Calculated properties

At the DFT-HSE06 level, Cd on the Al site in alpha-Al2O3 (charge +1, spin 1, about C3 symmetry, nucleus: O with 3 Al at 1.88 to 2.01 Å and 1 Cd at 2.15 Å, with the most spin, mean of 3 alike) shows a Np↑ − Np↓ in the atom's PAW sphere of 0.246 electrons.